Simulation summary

rev-vdW-DF2 gives Co(CO)4* on CoSi2(111) (Si-terminated) with 8.1 Cl per nm² pre-adsorbed (slab cell with a surface area of 1.12 nm²) (remark: the surface itself rearranges) a longest Co–C bond in the adsorbed species of 1.81 Å and a C–O bond distance in the adsorbate of 1.15 Å.